Calculated properties

an O vacancy with added S near the interface of amorphous HfO2 on amorphous In3GaZn2O8, 0.1 Å into the amorphous HfO2 from interface 1 by r2SCAN meta-GGA (remark: one site in one model; a metastable level in HSE06; the glass itself may hold the carrier; the defect moves or rebonds away from this site; includes a wider rearrangement of the stack; the same calculation in HSE06 missed its lab check) -> ε(+6/+5) − E_VBM, a-In3GaZn2O8 1.13 eV